DFT results

crystal & case & functional & remark & mean cation Bader charge q$_{Bader}$ in cation plane 13 [e] & mean cation Bader charge q$_{Bader}$ in cation plane 14 [e] & mean cation Bader charge q$_{Bader}$ in cation plane 15 [e] & mean cation Bader charge q$_{Bader}$ in cation plane 16 [e] & mean cation Bader charge q$_{Bader}$ in cation plane 17 [e] \\
\hline
short-circuited stack of SrO-terminated SrRuO$_{3}$(001) bottom electrode, tetragonal P4mm PbTiO$_{3}$ (001) film and Ir(001) top electrode & 17 cation planes thick, ending in TiO2, cubic perovskite SrRuO3 and fcc Ir strained to fit the film, abrupt single-domain model, polarized away from the top interface, reached by spontaneous reversal from the opposite polarity, planes counted from the interface that the polarization points away from & r2SCAN+rVV10 & not checked against measurements & 2.30 & 1.43 & 2.29 & 1.42 & 2.26 \\
a shorted capacitor of tetragonal (P4mm) BaTiO3 (001) on SrO-ended SrRuO3(001) and under SrO-ended SrVO3(001) & 17 cation planes thick, ending in TiO2, cubic perovskite SrRuO3 and cubic perovskite SrVO3 strained to fit the film, abrupt single-domain model, polarized away from the top interface, reached by spontaneous reversal from the opposite polarity, planes counted from the interface that the polarization points away from & r2SCAN+rVV10 & not checked against measurements & 2.29 & 1.56 & 2.29 & 1.56 & 2.28 \\